Calculated properties

## BaZnF4 (barium zinc fluoride) (No. 36), (110) slab, terminated by F over Ba, from the bulk band edges
r²SCAN results
CBM depth below vacuum: 0.93 eV

## LuBiO3(100) slab (No. 62), terminated by 2 O over BiO, 2 Lu, BiO, 2 O, 2 O and BiO, from the bulk band edges
r²SCAN results
CBM depth below vacuum: 2.67 eV

## Sr3TiO5(111) slab (No. 140), terminated by half a plane of Sr2Ti2 over SrO3, from the bulk band edges
HSE results
CBM depth below vacuum: -1.04 eV

## BiCuSF2(100) slab (No. 63), terminated by BiCuSF2 over BiCuSF2, from the bulk band edges
HSE results
CBM depth below vacuum: 3.54 eV

## PbFe2(AsO4)2(OH)2(20-1) slab (No. 12), terminated by O over O, As, H and O, from the bulk band edges
r2SCAN+U results
CBM depth below vacuum: 6.23 eV

## Ag2GaAlS4 (I-4), (110) surface, ending in S over AgAl, from the bulk band edges
r²SCAN results
CBM depth below vacuum: 4.20 eV

## LaSiBO5(10-10) slab (No. 144), terminated by O over O, LaSi (out of LaSiO) and O, from the bulk band edges
r²SCAN results
CBM depth below vacuum: 2.24 eV

## AuAlS2(10-11) slab (No. 194), terminated by half a plane of Al over S, from the bulk band edges
HSE results
CBM depth below vacuum: 3.94 eV

## beta-tin monosulfide(010) slab, terminated by Sn over S, from the bulk band edges
HSE results
CBM depth below vacuum: 3.70 eV
measured: SnS (Pnma): electron affinity 3.65 eV (single crystal, 300 K, XPS and IPES)

## Cs2NaYCl6 (cesium sodium yttrium chloride) (No. 225), (111) slab, terminated by half a plane of Na over CsCl3, from the bulk band edges
r2SCAN+rVV10 results
CBM depth below vacuum: 0.71 eV

## Bi2Se3 (C2/m), (001) surface, ending in 2 Se over Bi, from the bulk band edges
r2SCAN+rVV10 results
CBM depth below vacuum: 5.24 eV

## MgAl2S4 (magnesium thioaluminate) (No. 166), (0001) slab, terminated by S over Al, from the bulk band edges
HSE results
CBM depth below vacuum: 2.97 eV

## Zn2InTaN4(010) slab (No. 31), terminated by Zn2N2 over InTaN, from the bulk band edges
HSE results
CBM depth below vacuum: 3.42 eV

## Bi2MoO6 (Pca21), (100) surface, ending in O (out of 3 O) over 2 O (out of 3 O) and O, from the bulk band edges
HSE results
CBM depth below vacuum: 4.61 eV

## LiErO2(103) slab (No. 141), terminated by Er over O, from the bulk band edges
HSE results
remark: 4f levels left out
CBM depth below vacuum: -1.07 eV

## Y3SbO7 (Cmcm), (001) surface, ending in Y2O3 over 2 O, from the bulk band edges
r²SCAN results
CBM depth below vacuum: 0.93 eV